crystal  space group  case  theory  remark  electron affinity [eV]  measured
LiH2N  C2/c, no. 15  two-dimensional (2D) nanosheet, 3L  HSE06+D3  -  1.1  -
ordered GeS0.2Se0.6Te0.2 (11-20)  R3m, no. 160  7.9 Å slab  DFT (LDA)  -  4.3  -
alpha-PbO2-type SnO2  Pbcn  (110) surface, 11.0 Å film  DFT-HSE06  -  5.4  SnO2 (P42/mnm): electron affinity 4.8 eV
ordered Mg0.5Cd0.5O (001)  Pmmn, no. 59  12.8 Å slab  DFT-r2SCAN  -  4.2  -
La2NiRuO6  P21/c  (010) surface, 11.3 Å film  HISS  -  3.3  -
RbLi2F3 (rubidium lithium fluoride)  I4/mmm, no. 139  (100) surface plane, 3.9 Å slab  HISS  -  0.8  -
Bi5SbS3Te6  Cm, no. 8  two-dimensional (2D) nanosheet, 1-layer slab  DFT (LDA)  doubtful  4.7  -
ordered InSe0.5S0.5  -  two-dimensional (2D) nanosheet  DFT-r2SCAN  -  4.3  -
LaSeO3F (001)  P21/m, no. 11  20.1 Å slab  DFT-r2SCAN  -  1.2  -
PbZnO2 (lead zinc oxide)  P4mm, no. 99  two-dimensional (2D) nanosheet, 1-layer slab  r2SCAN+rVV10  doubtful  3.1  -
SrBeAsH (11-20)  P3m1, no. 156  5.9 Å slab  r2SCAN+D3(BJ)  -  2.9  -
CuCd2GaS4 (copper cadmium gallium sulfide)  Cm, no. 8  (010) surface plane, 5.8 Å slab  DFT (LDA)  -  4.3  -
RbLiGeF6 (11-20)  P312, no. 149  7.8 Å slab  DFT-r2SCAN  -  3.1  -
ordered PbS0.5Te0.5 (001)  C2/m, no. 12  21.5 Å slab  HISS  -  3.5  -
KScSeTe  R3m  (11-20) surface, 8.2 Å film  HLE17  -  3.8  -
KNa2VSe4  -  (100) film, about 11 Å thick (on the ordered crystal's own axes), with Te for the outermost Se  MS1  -  4.6  -